DFT results

Al adatom on single-layer 1T-SnS₂ by r²SCAN+rVV10 (remark: may depend on the cell and k-mesh) => nearest-neighbor S distance at the saddle point of the minimum-barrier hop 2.42 Å, Δz from the clean surface's topmost atom, at the saddle point of the hop with the lowest activation energy 1.26 Å, q_Bader at the saddle point of the easiest hop 1.43 e, Hirshfeld spin moment (absolute value) of the diffusing adatom at the top of the lowest hopping barrier 0.37 μB